With r2SCAN+rVV10, we obtain for NH3 on an otherwise clean Pd(111) surface (non-dissociative adsorption, θ = 0.95 nm⁻²) a closest bonding distance of adsorbate N to surface Pd of 2.13 angstrom and a largest change in nitrogen-hydrogen bond length on adsorption of 0.001 angstrom.